First-principles data

crystal, space group, theory, V/N [Å3/atom]
Ag1 Ga1 Sc2, "Fm-3m, cubic", MACE-MPA-0 (machine-learned potential), 19.7
As2 Ba1 Li1 Sc1, "I-4m2, tetragonal", MACE-MPA-0 (machine-learned potential), 25.2